HSE06 + spin-orbit coupling gives hole-type charge carriers in tetragonal Sc2Zr8O19 (P-4m2) (remark: The holes are so heavy that they may hop rather than move in bands, which the calculation assumes) a Seebeck coefficient at 600 K (doping 1e+18 per cm³) of 748 μV/K, a Seebeck coefficient at 600 K (doping 1e+19 per cm³) of 549 μV/K, a Seebeck coefficient at 600 K (doping 1e+20 per cm³) of 352 μV/K and a Seebeck coefficient at 600 K (doping 1e+21 per cm³) of 162 μV/K. r2SCAN meta-GGA gives tetragonal CuAuGa (I4mm) a quadrupole coupling size (Au) of 266 MHz and a highest NQR line (Au) of 133 MHz. r2SCAN meta-GGA predicts that berlinite-type BPO4 has a rms displacement along one axis at 298 K (B) of 0.065 Å, a rms displacement along one axis at 298 K (P) of 0.056 Å and a rms displacement along one axis at 298 K (O) of 0.079 Å. r2SCAN meta-GGA gives orthorhombic Ta2NbIr (Ama2) a quadrupole coupling size (Ir) of 39.9 MHz and a highest NQR line (Ir) of 21.2 MHz. r2SCAN meta-GGA predicts that rhombohedral Ba3CaIrO6 (R-3c) has a field gradient Vzz (Ir) of -28.2 ×10²¹ V/m², a field gradient's asymmetry (Ir) of 0.12, a quadrupole coupling size (Ir) of 556 MHz and a highest NQR line (Ir) of 279 MHz. r2SCAN with HSE06 band edges gives Sm_{Y} in monoclinic YAl3N4 (Cm) (in the growth that favours it most) a formation energy with Fermi level in mid gap of 0.37 eV. r2SCAN + spin-orbit coupling gives Fe2SnSb2 (C2/c) a magnetic anisotropy constant of 0.098 MJ/m³ and a magnetic anisotropy energy of 0.032 meV per magnetic atom. r2SCAN with HSE06's shift gives amorphous Sn8Se92 (remark: a learned potential made the glass; this method failed a lab check: Tauc gap, between like materials) a calculated Tauc gap of 1.378 eV. r2SCAN meta-GGA gives the InGaP2(110)–diruthenium phosphide interface an interface energy of 0.56 J/m². r2SCAN shifted to the HSE06 gap + spin-orbit coupling gives trigonal Pa(SO4)2I (P-3m1) a direct absorption at 589 nm of 16 per μm. r2SCAN meta-GGA gives the Mössbauer hyperfine parameters of 197Au in hexagonal Sr2CuAuP2 (P-6m2) a quadrupole splitting (Au) of 6.51 mm/s, a field gradient Vzz (Au) of 61.4 ×10²¹ V/m² and a field gradient's asymmetry (Au) of 0.00. r2SCAN+rVV10 gives hexagonal Ba3Ca2Sb3 (P6_3/mcm) a formation energy of -1.2 eV per atom. r2SCAN with HSE06 band edges gives F_{O} in tetragonal Ba3SiO5 (I4/mcm) (site 4c at 0 0 0, in the growth that favours it most) (remark: further charges may be stable) a formation energy with Fermi level in mid gap of -0.85 eV. r2SCAN meta-GGA predicts that amorphous Zr73Al27 (remark: a learned potential made the glass) has a Young's modulus of 83.295 GPa. HSE06 hybrid DFT predicts that Cr_{Si} in amorphous Si42.86N57.14 (mean over sites) (remark: this method missed its lab check in oxides; a learned potential made the glass; only 1 of 6 sites gave a value) has a vertical level above valence band (charge +1 to +2) of -0.29 eV and a vertical level below conduction band (charge +1 to +2) of 4.48 eV. r2SCAN meta-GGA predicts that tetragonal HfCr2Pt9 (P4/mmm) has a field gradient Vzz (Hf) of -1.94 ×10²¹ V/m², a quadrupole coupling size (Hf) of 158 MHz and a highest NQR line (Hf) of 33.9 MHz. HSE06 hybrid DFT predicts that Ni_{Ge} in rhombohedral GeSb2Te4 (R3m) has a transition level above valence band (0/-1) of 0.16 eV and a transition level below conduction band (0/-1) of 0.24 eV. r2SCAN meta-GGA predicts that Sc5Mg2Pt2Ag (P4/mbm) has a field gradient Vzz (Pt) of 23.7 ×10²¹ V/m² and a field gradient's asymmetry (Pt) of 0.92. HSE06 + spin-orbit coupling gives tetragonal Ba3BN3 (P4/mmm) a undoped carriers of each sign (600 K) of 1.8e+14 per cm³. r2SCAN+rVV10 shifted to the HSE06 gap gives monoclinic Na3Ce2NpSe6 (C2/m) a refractive index at long wavelengths of 2.31, an electronic permittivity of 5.34, a refractive index at 589 nm of 2.48, a birefringence at long wavelengths of 0.207, a birefringence at 589 nm of 0.319 and an onset of direct absorption at 1 per μm of 2.31 eV. r2SCAN + spin-orbit coupling gives tetragonal Fe2NiB (I-4) an orbital moments (spins along c, B) of -0.003 μB and an orbital moments (spins along a, B) of -0.002 μB. r2SCAN+rVV10 predicts that CsHgScI6 (C2) has a field gradient Vzz (Hg) of -27.5 ×10²¹ V/m² and a field gradient's asymmetry (Hg) of 0.39. r2SCAN + spin-orbit coupling predicts that tetragonal Mo2CrGe (P4_2/mmc) has an orbital moments (spins along c, Cr) of 0.005 μB and an orbital moments (spins along a, Cr) of 0.000 μB. r2SCAN meta-GGA predicts that the N_{O}–F_{O} pair in α-quartz SiO2 (P3_221) (remark: F_O–N_O(+1) is lower with its parts further apart; F_O–N_O(0) is lower with its parts further apart) has a transition level above valence band (+1/0) of 1.43 eV.